Simulation summary

With LDA, we obtain for BaZrO₃ perovskite (2 Ga_Zr + 1 O vacancy per 8 f.u.) (lowest-energy arrangement found, fully relaxed cell, space group Amm2, pseudocubic a ≤ b ≤ c, monodomain at 0 K, strain held fixed) (remark: the same calculation in r2SCAN+rVV10 missed its lab check) a mean static relative permittivity of 37.8, a total (electronic + ionic) dielectric constant along a of 34.0, a static dielectric tensor component εbb of 34.0 and a static relative permittivity along the c axis of 45.6.
Calculations on a SrTiO₃-based perovskite alloy with 1 Na on the Sr sublattice and 1 Nb on the Ti sublattice per 8 formula units (single SQS, zero stress, Cm, pseudocubic a ≤ b ≤ c, monodomain, 0 K, clamped) with PBEsol (remark: the same calculation in r2SCAN+rVV10 missed its lab check; a very soft mode makes the permittivity uncertain along one axis; the cell is polar, so this may be a frozen ferroelectric's response; omits the quantum motion that keeps real SrTiO3 non-polar) yield a mean static relative permittivity of 138, a total (electronic + ionic) dielectric constant along a of 106, a static dielectric tensor component εbb of 154 and a static relative permittivity along the c axis of 154.